Simulation summary

crystal & space group & case & theory & remark & result \\
\hline
h-BN-like GaN with 4.17% B substitution on the cation sublattice, layers constrained to be planar & - & in-plane lattice fixed to that of wurtzite (0001) at +2% biaxial strain, one Ga46B2N48 special quasirandom structure & DFT-r2SCAN & the same calculation in HSE06 missed its lab check & calculated electronic band gap (counting any defect levels) 2.2 eV \\
Si2H6 surface species on NiSi(010) with Ni and Si in the outermost layer (axis lengths b < a < c) & - & - & r²SCAN+rVV10//rev-vdW-DF2 & the same calculation in rev-vdW-DF2 missed its lab check on binding energies & adsorption Gibbs free energy ΔG_ads(T, p) at T = 200 °C and p = 10 Pa, harmonic approximation 0.08 eV; adsorption Gibbs free energy ΔG_ads(T, p) at T = 300 °C and p = 10 Pa, harmonic approximation 0.32 eV; adsorption Gibbs free energy ΔG_ads(T, p) at T = 400 °C and p = 10 Pa, harmonic approximation 0.57 eV \\
gas-phase reaction Fe(CO)4(N2) → Fe(CO)3(N2) + CO & - & - & PBE0-D3(BJ) & this method missed its lab check; a ground state's spin is unsure & BDE at 298 K 124.5 kJ mol⁻¹; reaction entropy ΔSr (298 K, 1 bar) 190 J/(mol K) \\
the gas-phase dissociation YCl2(SH) → YCl2 + SH & - & - & CCSD(T)//ωB97X-D3(BJ) & not checked against measurements & bond strength (BDE, 0 K) 4.03 eV \\
gaseous bis(cyclopentadienyl)iron (FeCp2) & - & C atom (bonded to H, 2 C and Fe; one of 10 alike), molecule in isolation & r²SCAN ΔSCF on r²SCAN+rVV10 geometries & - & C 1s BE (vs. E_vac, one-point calibration to experiment) 290.05 eV; C 1s XPS peak shift in binding energy, referenced to C with 4 bonded H neighbours in CH4 vapour -0.79 eV; initial-state term of ΔEB(C 1s) relative to C attached to 4 H in CH4 gas 0.79 eV; C 1s BE shift due to final-state effects, referenced to C with 4 bonded H neighbors in CH4 vapor -1.58 eV \\
yttrium aluminum garnet (Al5Y3O12) & - & B_Al defect, 24d Wyckoff site, 4-fold oxygen coordination, average distance 1.77 Å, chemical potentials equal to those of the pure elements & rev-vdW-DF2 with HSE06 band edges & not checked against measurements & formation energy with the Fermi level at midgap 2.10 eV; equilibrium charge state for a mid-gap Fermi level 0.00 e \\
zinc blende AlAs & F-43m & Ta_Al defect, μi = μi(pure element) for every species & DFT-HSE06 & a hybrid suits this metal reservoir poorly; not checked against measurements & formation energy with the Fermi level at midgap 2.81 eV; equilibrium charge state for a mid-gap Fermi level 0.00 e; defect formation energy of the +2 charge state for EF at the valence band edge 1.36 eV; defect formation energy of the +1 charge state for EF at the valence band edge 1.79 eV; defect formation energy of the 0 charge state for EF at the valence band edge 2.81 eV \\
B1 MgO & - & Pb_Mg defect, ground-state configuration in each charge state & DD-r²SCAN & not checked against measurements & defect relaxation volume in charge state +1 at EF = E_VBM 15.2 Å³; Ω_rel for q = +1 with EF at the conduction-band minimum 25.6 Å³ \\
5L WSe2 (AbA BcB AbA BaB AbA) & - & site order: bottom to top, uppercase = anion & r²SCAN+rVV10 & - & lattice parameter fixed to that of the isolated monolayer 3.303 Å \\
bare Ir(111) facet & - & reaction AlMe2(OiPr) → AlMe(OiPr)* + Me* (dissociative adsorption), in-plane supercell area 1.02 nm² & rev-vdW-DF2//r²SCAN+rVV10 & r2SCAN+rVV10 missed its lab check on barriers & transition-state energy relative to the adsorbed state 0.05 eV; saddle-point energy relative to the separated reactants -2.33 eV; activation energy of the reverse reaction -0.01 eV \\
the aqueous equilibrium [MoCl5(H2O)] + Cl⁻ ⇌ [MoCl6]⁻ + H2O & - & - & r²SCAN-D4/SMD//B3LYP-D4 with no outer waters & the same calculation in ωB97M-V/SMD missed its lab check; the method's mean absolute error on like measurements is 8.8 log units & log10 of the association constant at 25 °C 11.6 \\
In3AlAs4 & P-43m & C on As's site, an ordered alloy, with the pure elements as reservoirs & DFT-HSE06 & not checked against measurements & formation energy with the Fermi level at midgap 3.13 eV; equilibrium charge state for a mid-gap Fermi level -1 e; defect formation energy of the -1 charge state for EF at the valence band edge 3.65 eV \\